Computed values

- Ba2Pd5B4 (C2/m): r2SCAN meta-GGA imaginary dielectric function ε_2 (interband only) at 0.5 eV 20, imaginary dielectric function ε_2 (interband only) at 0.75 eV 12, imaginary dielectric function ε_2 (interband only) at 1 eV 12, imaginary dielectric function ε_2 (interband only) at 1.25 eV 13, imaginary dielectric function ε_2 (interband only) at 1.5 eV 13, imaginary dielectric function ε_2 (interband only) at 2 eV 15
- Y3Zn7Ga4 (C2/m): r2SCAN meta-GGA imaginary dielectric function ε_2 (interband only) at 3 eV 18, imaginary dielectric function ε_2 (interband only) at 5 eV 7.9